Calculated properties

Task: estimate the PBEsol+SOC result for A15 Mo3Pt (Pm-3n).
Answer: superconducting temperature at other mu star (0.10) 11 K and superconducting temperature at other mu star (0.16) 7.3 K

Task: estimate the r2SCAN result for Al₂Co₂Ge (P3̄m1).
Answer: superconducting temperature at other mu star (0.10) 0.00 K and superconducting temperature at other mu star (0.16) 0.00 K

Q: What does r2SCAN give for GeNPdSr (P4/nmm)?
A: The superconducting temperature at other mu star (0.10) is 0.64 K and the superconducting temperature at other mu star (0.16) is 0.00 K.

Task: estimate the r2SCAN result for A15 Mo3Ga (Pm-3n).
Answer: superconducting temperature at other mu star (0.10) 1.5 K and superconducting temperature at other mu star (0.16) 0.25 K

Q: What does r2SCAN give for YNi4In (F-43m)?
A: The superconducting temperature at other mu star (0.10) is 0.00 K and the superconducting temperature at other mu star (0.16) is 0.00 K.

Task: estimate the r2SCAN result for B₄TaY (P6/mmm).
Answer: superconducting temperature at other mu star (0.10) 0.00 K and superconducting temperature at other mu star (0.16) 0.00 K

Task: estimate the r2SCAN result for MgNiSi₂ (P2₁/m).
Answer: superconducting temperature at other mu star (0.10) 0.32 K and superconducting temperature at other mu star (0.16) 0.00 K

Q: What does r2SCAN give for YB₁₂ (yttrium dodecaboride) (Fm3̄m)?
A: The superconducting temperature at other mu star (0.10) is 0.00 K and the superconducting temperature at other mu star (0.16) is 0.00 K.

Q: What does r2SCAN give for GeN₃Ti₄ (P6₃/mmc)?
A: The superconducting temperature at other mu star (0.10) is 5.8 K and the superconducting temperature at other mu star (0.16) is 2.1 K.

Task: estimate the r2SCAN result for AsNiPZr₂ (P6₃/mmc).
Answer: superconducting temperature at other mu star (0.10) 0.00 K and superconducting temperature at other mu star (0.16) 0.00 K

Q: What does r2SCAN give for Ba2IrCu (R3m)?
A: The superconducting temperature at other mu star (0.10) is 0.00 K and the superconducting temperature at other mu star (0.16) is 0.00 K.

Task: estimate the r2SCAN result for CsCl-type BeTi.
Answer: superconducting temperature at other mu star (0.10) 0.00 K and superconducting temperature at other mu star (0.16) 0.00 K

Q: What does PBEsol+SOC give for antiperovskite PPt₃Sr?
A: The superconducting temperature at other mu star (0.10) is 8.1 K and the superconducting temperature at other mu star (0.16) is 6.1 K.

Q: What does r2SCAN give for Ba₃Ir₄Sn₄ (I4̄3m)?
A: The superconducting temperature at other mu star (0.10) is 1.0 K and the superconducting temperature at other mu star (0.16) is 0.25 K.

Task: estimate the PBEsol+SOC result for LaMgPt4 (F-43m).
Answer: superconducting temperature at other mu star (0.10) 1.2 K and superconducting temperature at other mu star (0.16) 0.42 K

Q: What does r2SCAN give for AgBiPd₂ (Fm3̄m)?
A: The superconducting temperature at other mu star (0.10) is 1.2 K and the superconducting temperature at other mu star (0.16) is 0.53 K.

Q: What does PBEsol+SOC give for Pt2CuAl (P4/mmm)?
A: The superconducting temperature at other mu star (0.10) is 0.00 K and the superconducting temperature at other mu star (0.16) is 0.00 K.

Task: estimate the r2SCAN result for PdPt₂Sc (P4/mmm).
Answer: superconducting temperature at other mu star (0.10) 0.00 K and superconducting temperature at other mu star (0.16) 0.00 K

Task: estimate the r2SCAN result for β-GaNi.
Answer: superconducting temperature at other mu star (0.10) 1.4 K and superconducting temperature at other mu star (0.16) 0.37 K

Task: estimate the PBEsol+SOC result for PtGe₂ (platinum digermanide) (Pnnm).
Answer: superconducting temperature at other mu star (0.10) 0.40 K and superconducting temperature at other mu star (0.16) 0.00 K

Q: What does PBEsol+SOC give for Ba₂Sb (I4/mmm)?
A: The superconducting temperature at other mu star (0.10) is 3.2 K and the superconducting temperature at other mu star (0.16) is 1.9 K.

Task: estimate the r2SCAN result for MoNbTi (P3m1).
Answer: superconducting temperature at other mu star (0.10) 8.8 K and superconducting temperature at other mu star (0.16) 5.0 K

Task: estimate the r2SCAN result for half-Heusler BiCuMg (F4̄3m).
Answer: superconducting temperature at other mu star (0.10) 0.00 K and superconducting temperature at other mu star (0.16) 0.00 K

Q: What does r2SCAN give for B₂CRh₂Th (I4/mmm)?
A: The superconducting temperature at other mu star (0.10) is 0.00 K and the superconducting temperature at other mu star (0.16) is 0.00 K.